Computed values

1. AlAs2In2N in P3m1: DFT-PBEsol (remark: without LO-TO splitting) highest zone-center phonon frequency 670 cm-1
2. B4HfMg in P6/mmm, (2,2) superlattice: DFT-PBEsol resistivity from phonons at 300 K (in the basal plane) 6.146 μΩ cm, resistivity from phonons at 300 K (along c) 25.45 μΩ cm, electron-phonon coupling constant λ 0.362, electrons' mean free path at 300 K 30.64 nm
3. O6Rb4SSe in P3m1: r²SCAN+D3(BJ) computed band gap 4.6 eV
4. Al5InP6 in C222: DFT-r2SCAN formation energy -0.7 eV/atom